DFT results

PBEsol predicts that the (10-10) surface of ScZn2 (P63/mmc) (4.5 Å film) has a work function of 3.6 eV.

vdW-DF3-opt2 predicts that an YScIr(001) slab (Pnma) (slab thickness = 17.1 Å) has a work function of 3.3 eV.

HSE06 predicts that an Au6AgIn2(100) slab (P4_2/mnm) (slab thickness = 8.9 Å) has a work function of 4.4 eV.

r2SCAN+SOC gives a CaCu2Ge(10-10) slab (P6_3/mmc) (slab thickness = 10.7 Å) a work function of 3.2 eV.

PBEsol predicts that the (11-20) surface of AuCu2Sn3 (R-3) (10.9 Å film) has a work function of 4.4 eV.

HSE06 predicts that a (10-10)-oriented film of MgNi2In (ca. 11 Å thick, in the ordered crystal's own setting, outermost In sites occupied by Tl) has a work function of 4.4 eV.

r²SCAN predicts that the (10-10) surface of Y4Zn3Al (R-3m) (5.8 Å film) has a work function of 3.3 eV.

r2SCAN+rVV10 gives the (110) surface of V2MoCr (Fm-3m) (8.4 Å film) a work function of 4.8 eV.

PBEsol gives the (110) surface of Ca3In3Sn2 (Cmcm) (8.7 Å film) a work function of 3.9 eV.

LDA gives a (001) film of Sr5Sn2 (about 8 Å thick, with Al for the outermost Sn) a work function of 2.1 eV.

PBEsol predicts that an YTaGe(100) slab (P4/nmm) (slab thickness = 10.0 Å) has a work function of 3.7 eV.

r²SCAN predicts that a Co2PtPd(110) slab (P4/mmm) (slab thickness = 5.6 Å) has a work function of 4.9 eV.